Computed values

scalar-relativistic LDA run on Mn + Y system (two neutral atoms in free space), lowest-energy electronic solution found, vs. two non-interacting atoms (remark: not checked against measurements) finished: interaction energy ΔE_int at 2 Å = -2.487 eV, interaction energy ΔE_int at 2.2 Å = -2.361 eV
scalar-relativistic r2SCAN run on Be + V system (two neutral atoms in free space), lowest-energy electronic solution found, vs. two non-interacting atoms (remark: not checked against measurements; r2SCAN's free V atom has a configuration that isn't the lowest in CCSD(T)) finished: interaction energy ΔE_int at 2 Å = -0.683 eV
scalar-relativistic Hartree-Fock run on an isolated pair of neutral Al and I atoms, lowest electronic state found, relative to the separate atoms (remark: not checked against measurements) finished: interaction energy ΔE_int at 2 Å = -0.064 eV, interaction energy ΔE_int at 2.2 Å = -1.973 eV
scalar-relativistic PBE0 run on an isolated pair of neutral Kr and Sr atoms, lowest electronic state found, relative to the separate atoms (remark: not checked against measurements) finished: interaction energy ΔE_int at 0.3 Å = 8694.3 eV, interaction energy ΔE_int at 0.35 Å = 5863.2 eV, interaction energy ΔE_int at 0.4 Å = 4062.9 eV, interaction energy ΔE_int at 0.45 Å = 2937.9 eV, interaction energy ΔE_int at 0.5 Å = 2190.7 eV, interaction energy ΔE_int at 0.6 Å = 1177.5 eV
scalar-relativistic Hartree-Fock run on Ne + Ti system (two neutral atoms in free space), lowest-energy electronic solution found, vs. two non-interacting atoms (remark: not checked against measurements) finished: interaction energy ΔE_int at 0.125 Å = 10911.6 eV, interaction energy ΔE_int at 0.15 Å = 7955.4 eV, interaction energy ΔE_int at 0.2 Å = 4577.8 eV, interaction energy ΔE_int at 0.25 Å = 2855.5 eV, interaction energy ΔE_int at 0.3 Å = 1910.7 eV, interaction energy ΔE_int at 0.35 Å = 1354.6 eV
scalar-relativistic r2SCAN run on an isolated pair of neutral Pd and In atoms, lowest electronic state found, relative to the separate atoms (remark: not checked against measurements) finished: interaction energy ΔE_int at 0.35 Å = 8712.5 eV, interaction energy ΔE_int at 0.4 Å = 5996.3 eV, interaction energy ΔE_int at 0.45 Å = 4322.0 eV, interaction energy ΔE_int at 0.5 Å = 3211.7 eV, interaction energy ΔE_int at 0.6 Å = 1833.2 eV, interaction energy ΔE_int at 0.7 Å = 1046.7 eV
scalar-relativistic r2SCAN run on V + Tc system (two neutral atoms in free space), lowest-energy electronic solution found, vs. two non-interacting atoms (remark: not checked against measurements) finished: interaction energy ΔE_int at 0.25 Å = 10157.2 eV, interaction energy ΔE_int at 0.3 Å = 6733.8 eV, interaction energy ΔE_int at 0.35 Å = 4493.3 eV, interaction energy ΔE_int at 0.4 Å = 3126.9 eV, interaction energy ΔE_int at 0.45 Å = 2246.5 eV, interaction energy ΔE_int at 0.5 Å = 1648.3 eV
scalar-relativistic Hartree-Fock run on K + Ni system (two neutral atoms in free space), lowest-energy electronic solution found, vs. two non-interacting atoms (remark: not checked against measurements) finished: interaction energy ΔE_int at 0.5 Å = 1018.1 eV, interaction energy ΔE_int at 0.6 Å = 543.9 eV, interaction energy ΔE_int at 0.7 Å = 298.2 eV, interaction energy ΔE_int at 0.8 Å = 174.0 eV, interaction energy ΔE_int at 0.9 Å = 107.7 eV, interaction energy ΔE_int at 1 Å = 69.78 eV
scalar-relativistic ωB97M-V run on B + K system (two neutral atoms in free space), lowest-energy electronic solution found, vs. two non-interacting atoms (remark: not checked against measurements) finished: interaction energy ΔE_int at 0.07 Å = 12163.4 eV, interaction energy ΔE_int at 0.1 Å = 7206.5 eV, interaction energy ΔE_int at 0.125 Å = 5080.1 eV, interaction energy ΔE_int at 0.15 Å = 3773.1 eV, interaction energy ΔE_int at 0.2 Å = 2289.8 eV, interaction energy ΔE_int at 0.25 Å = 1481.6 eV
scalar-relativistic Hartree-Fock run on an isolated pair of neutral F and Zr atoms, lowest electronic state found, relative to the separate atoms (remark: not checked against measurements) finished: interaction energy ΔE_int at 1.6 Å = -2.773 eV
scalar-relativistic r2SCAN run on I + Ta system (two neutral atoms in free space), lowest-energy electronic solution found, vs. two non-interacting atoms (remark: not checked against measurements) finished: interaction energy ΔE_int at 0.4 Å = 8369.7 eV, interaction energy ΔE_int at 0.45 Å = 5775.6 eV, interaction energy ΔE_int at 0.5 Å = 4119.1 eV, interaction energy ΔE_int at 0.6 Å = 2250.2 eV, interaction energy ΔE_int at 0.7 Å = 1285.7 eV, interaction energy ΔE_int at 0.8 Å = 760.6 eV
scalar-relativistic CCSD(T) run on Mn + In system (two neutral atoms in free space), lowest-energy electronic solution found, vs. two non-interacting atoms (remark: not checked against measurements) finished: interaction energy ΔE_int at 0.7 Å = 597.9 eV, interaction energy ΔE_int at 0.8 Å = 361.5 eV, interaction energy ΔE_int at 0.9 Å = 231.6 eV, interaction energy ΔE_int at 1 Å = 153.2 eV, interaction energy ΔE_int at 1.1 Å = 102.2 eV, interaction energy ΔE_int at 1.2 Å = 68.69 eV
scalar-relativistic CCSD(T) run on an isolated pair of neutral Be and Co atoms, lowest electronic state found, relative to the separate atoms (remark: not checked against measurements) finished: interaction energy ΔE_int at 0.1 Å = 7790.3 eV, interaction energy ΔE_int at 0.125 Å = 5448.1 eV, interaction energy ΔE_int at 0.15 Å = 3989.1 eV, interaction energy ΔE_int at 0.2 Å = 2304.0 eV, interaction energy ΔE_int at 0.25 Å = 1416.8 eV, interaction energy ΔE_int at 0.3 Å = 917.7 eV
scalar-relativistic r2SCAN run on Ru + Au system (two neutral atoms in free space), lowest-energy electronic solution found, vs. two non-interacting atoms (remark: not checked against measurements) finished: interaction energy ΔE_int at 1.5 Å = 26.01 eV, interaction energy ΔE_int at 1.6 Å = 15.99 eV, interaction energy ΔE_int at 1.8 Å = 5.207 eV, interaction energy ΔE_int at 2 Å = 0.201 eV, interaction energy ΔE_int at 2.2 Å = -1.765 eV, interaction energy ΔE_int at 2.4 Å = -2.350 eV
scalar-relativistic LDA run on K + Ca system (two neutral atoms in free space), lowest-energy electronic solution found, vs. two non-interacting atoms (remark: not checked against measurements) finished: interaction energy ΔE_int at 0.2 Å = 7424.9 eV, interaction energy ΔE_int at 0.25 Å = 4785.7 eV, interaction energy ΔE_int at 0.3 Å = 3177.7 eV, interaction energy ΔE_int at 0.35 Å = 2177.7 eV, interaction energy ΔE_int at 0.4 Å = 1550.7 eV, interaction energy ΔE_int at 0.45 Å = 1138.5 eV
scalar-relativistic LDA run on an isolated pair of neutral H and Sc atoms, lowest electronic state found, relative to the separate atoms (remark: not checked against measurements) finished: interaction energy ΔE_int at 0.25 Å = 361.7 eV, interaction energy ΔE_int at 0.3 Å = 251.6 eV, interaction energy ΔE_int at 0.35 Å = 178.5 eV, interaction energy ΔE_int at 0.4 Å = 128.5 eV, interaction energy ΔE_int at 0.45 Å = 93.66 eV, interaction energy ΔE_int at 0.5 Å = 69.16 eV
scalar-relativistic MP2 run on Ca + In system (two neutral atoms in free space), lowest-energy electronic solution found, vs. two non-interacting atoms (remark: not checked against measurements) finished: interaction energy ΔE_int at 1.3 Å = 49.73 eV, interaction energy ΔE_int at 1.4 Å = 34.81 eV, interaction energy ΔE_int at 1.5 Å = 24.56 eV, interaction energy ΔE_int at 1.6 Å = 17.48 eV, interaction energy ΔE_int at 1.8 Å = 9.020 eV, interaction energy ΔE_int at 2 Å = 4.626 eV
scalar-relativistic ωB97M-V run on Ne + Sr system (two neutral atoms in free space), lowest-energy electronic solution found, vs. two non-interacting atoms (remark: not checked against measurements) finished: interaction energy ΔE_int at 1.8 Å = 3.234 eV, interaction energy ΔE_int at 2 Å = 1.510 eV, interaction energy ΔE_int at 2.2 Å = 0.762 eV, interaction energy ΔE_int at 2.4 Å = 0.433 eV, interaction energy ΔE_int at 2.6 Å = 0.274 eV, interaction energy ΔE_int at 2.8 Å = 0.183 eV
scalar-relativistic ωB97M-V run on an isolated pair of neutral Si and S atoms, lowest electronic state found, relative to the separate atoms (remark: not checked against measurements) finished: interaction energy ΔE_int at 0.125 Å = 11287.2 eV, interaction energy ΔE_int at 0.15 Å = 8266.8 eV, interaction energy ΔE_int at 0.2 Å = 4799.5 eV, interaction energy ΔE_int at 0.25 Å = 3016.5 eV, interaction energy ΔE_int at 0.3 Å = 2032.6 eV, interaction energy ΔE_int at 0.35 Å = 1457.9 eV
scalar-relativistic ωB97M-V run on C + Ag system (two neutral atoms in free space), lowest-energy electronic solution found, vs. two non-interacting atoms (remark: not checked against measurements) finished: interaction energy ΔE_int at 0.45 Å = 796.1 eV, interaction energy ΔE_int at 0.5 Å = 596.2 eV, interaction energy ΔE_int at 0.6 Å = 336.3 eV, interaction energy ΔE_int at 0.7 Å = 188.0 eV, interaction energy ΔE_int at 0.8 Å = 107.2 eV, interaction energy ΔE_int at 0.9 Å = 62.78 eV
scalar-relativistic ωB97M-V run on V + Te system (two neutral atoms in free space), lowest-energy electronic solution found, vs. two non-interacting atoms (remark: not checked against measurements) finished: interaction energy ΔE_int at 2.2 Å = -2.351 eV
scalar-relativistic r2SCAN run on Cd + Pt system (two neutral atoms in free space), lowest-energy electronic solution found, vs. two non-interacting atoms (remark: not checked against measurements) finished: interaction energy ΔE_int at 0.4 Å = 8265.9 eV, interaction energy ΔE_int at 0.45 Å = 5741.0 eV, interaction energy ΔE_int at 0.5 Å = 4113.4 eV, interaction energy ΔE_int at 0.6 Å = 2263.8 eV, interaction energy ΔE_int at 0.7 Å = 1299.0 eV, interaction energy ΔE_int at 0.8 Å = 762.2 eV
scalar-relativistic Hartree-Fock run on an isolated pair of neutral He and Rh atoms, lowest electronic state found, relative to the separate atoms (remark: not checked against measurements) finished: interaction energy ΔE_int at 0.3 Å = 802.6 eV, interaction energy ΔE_int at 0.35 Å = 560.3 eV, interaction energy ΔE_int at 0.4 Å = 396.0 eV, interaction energy ΔE_int at 0.45 Å = 283.9 eV, interaction energy ΔE_int at 0.5 Å = 206.7 eV, interaction energy ΔE_int at 0.6 Å = 115.0 eV
scalar-relativistic LDA run on H + He system (two neutral atoms in free space), lowest-energy electronic solution found, vs. two non-interacting atoms (remark: not checked against measurements) finished: interaction energy ΔE_int at 1.2 Å = 0.868 eV, interaction energy ΔE_int at 1.3 Å = 0.629 eV, interaction energy ΔE_int at 1.4 Å = 0.451 eV, interaction energy ΔE_int at 1.5 Å = 0.318 eV, interaction energy ΔE_int at 1.6 Å = 0.221 eV, interaction energy ΔE_int at 1.8 Å = 0.098 eV
scalar-relativistic Hartree-Fock run on an isolated pair of neutral Na and Cr atoms, lowest electronic state found, relative to the separate atoms (remark: not checked against measurements) finished: interaction energy ΔE_int at 0.15 Å = 9255.2 eV, interaction energy ΔE_int at 0.2 Å = 5276.6 eV, interaction energy ΔE_int at 0.25 Å = 3304.3 eV, interaction energy ΔE_int at 0.3 Å = 2234.9 eV, interaction energy ΔE_int at 0.35 Å = 1575.7 eV, interaction energy ΔE_int at 0.4 Å = 1094.9 eV
scalar-relativistic MP2 run on an isolated pair of neutral Be and Mo atoms, lowest electronic state found, relative to the separate atoms (remark: not checked against measurements) finished: interaction energy ΔE_int at 0.1 Å = 11417.3 eV, interaction energy ΔE_int at 0.125 Å = 7863.7 eV, interaction energy ΔE_int at 0.15 Å = 5682.6 eV, interaction energy ΔE_int at 0.2 Å = 3318.6 eV, interaction energy ΔE_int at 0.25 Å = 2157.3 eV, interaction energy ΔE_int at 0.3 Å = 1472.2 eV
scalar-relativistic Hartree-Fock run on Xe + Hg system (two neutral atoms in free space), lowest-energy electronic solution found, vs. two non-interacting atoms (remark: not checked against measurements) finished: interaction energy ΔE_int at 1.5 Å = 50.20 eV, interaction energy ΔE_int at 1.6 Å = 35.23 eV, interaction energy ΔE_int at 1.8 Å = 18.09 eV, interaction energy ΔE_int at 2 Å = 9.810 eV, interaction energy ΔE_int at 2.2 Å = 5.597 eV, interaction energy ΔE_int at 2.4 Å = 3.323 eV
scalar-relativistic r2SCAN run on Au + Hg system (two neutral atoms in free space), lowest-energy electronic solution found, vs. two non-interacting atoms (remark: not checked against measurements) finished: interaction energy ΔE_int at 1 Å = 379.5 eV, interaction energy ΔE_int at 1.1 Å = 244.9 eV, interaction energy ΔE_int at 1.2 Å = 159.7 eV, interaction energy ΔE_int at 1.3 Å = 104.4 eV, interaction energy ΔE_int at 1.4 Å = 68.68 eV, interaction energy ΔE_int at 1.5 Å = 44.81 eV
scalar-relativistic LDA run on an isolated pair of neutral N and La atoms, lowest electronic state found, relative to the separate atoms (remark: not checked against measurements) finished: interaction energy ΔE_int at 1.1 Å = 28.31 eV, interaction energy ΔE_int at 1.2 Å = 12.36 eV, interaction energy ΔE_int at 1.3 Å = 2.936 eV, interaction energy ΔE_int at 1.4 Å = -2.487 eV, interaction energy ΔE_int at 1.5 Å = -5.492 eV
scalar-relativistic LDA run on Te + Hg system (two neutral atoms in free space), lowest-energy electronic solution found, vs. two non-interacting atoms (remark: not checked against measurements) finished: interaction energy ΔE_int at 0.9 Å = 550.8 eV, interaction energy ΔE_int at 1 Å = 348.6 eV, interaction energy ΔE_int at 1.1 Å = 221.3 eV, interaction energy ΔE_int at 1.2 Å = 141.1 eV, interaction energy ΔE_int at 1.3 Å = 90.41 eV, interaction energy ΔE_int at 1.4 Å = 58.06 eV
scalar-relativistic CCSD(T) run on Na + Cu system (two neutral atoms in free space), lowest-energy electronic solution found, vs. two non-interacting atoms (remark: not checked against measurements; less sure, as one determinant describes the pair poorly) finished: interaction energy ΔE_int at 1.1 Å = 29.96 eV
scalar-relativistic ωB97M-V run on Mn + Ga system (two neutral atoms in free space), lowest-energy electronic solution found, vs. two non-interacting atoms (remark: not checked against measurements) finished: interaction energy ΔE_int at 1.2 Å = 40.09 eV, interaction energy ΔE_int at 1.3 Å = 25.85 eV, interaction energy ΔE_int at 1.4 Å = 16.74 eV, interaction energy ΔE_int at 1.5 Å = 10.90 eV, interaction energy ΔE_int at 1.6 Å = 7.106 eV, interaction energy ΔE_int at 1.8 Å = 3.021 eV